[r2SCAN] Pd7InGe2 [I4/mmm]: ΔH_f = -0.51 eV/atom
[r2SCAN+D3(BJ)] ZrSnS₄ [Pmc2₁], 2D slab, 2 layers: electron affinity χ = 6.27 eV
[r2SCAN] BaRhCu₂ [R3m], neutral Rh antisite on the Cu site (site 2 of 2), 32-atom cell, from the pure elements: energy of formation = -0.13 eV
[HISS] Sn₃BiTe₄ [R-3m]: density of states within about 0.4 eV of the Fermi energy = 0.433 states/eV per atom
[optB88-vdW] Sr₄CaS₅ [I4/mmm]: calculated band gap = 2.74 eV
[r2SCAN] MgSO4 [Pmn21], neutral O vacancy (site 1 of 3), 24-atom cell, from the pure elements: energy of formation = 2.94 eV
[HSE12s] (010) Fr₂Zn₂Te₃ surface [C2/m], 8.9 Å film (remark: doubtful: the cells may differ in a second way, such as a distortion that only some of them made, so their differences needn't come from the stated change): electron affinity χ = 2.43 eV
[PBEsol] inverse Heusler Fe₂CoGe: c12 = 196.7 GPa, c44 = 137.9 GPa, highest spin magnetic moment among all atomic sites = 2.663 μB, VRH Poisson's ratio = 0.329, isotropic aggregate V_P = 6.155 km s⁻¹, aggregate shear-wave velocity V_S = 3.110 km s⁻¹
[PBEsol] Hg₂Al₃GaSe₄ [Cm] (remark: doubtful): calculated band gap = 1.09 eV
[r2SCAN] FrIBrCl [R3m]: lattice parameter a = 6.579 angstrom, unit-cell edge length c = 12.79 angstrom
[LDA] La₃Ga₃Al [P-1], neutral Al antisite on the Ga site (next to 1 Al and 1 Ga), 28-atom cell: density of states within about 0.4 eV of the Fermi energy = 0.737 states/eV per atom
[PBEsol] PtAgCu₂ [P4/mmm]: density of states within about 0.2 eV of the Fermi energy = 0.359 states/eV per atom, mean Fermi speed = 7.696 10⁵ m/s, modulus of rigidity (Hill average) = 55.88 GPa, Young's modulus (Voigt–Reuss–Hill average) = 151.4 GPa, c11 = 258.1 GPa, c12 = 116.2 GPa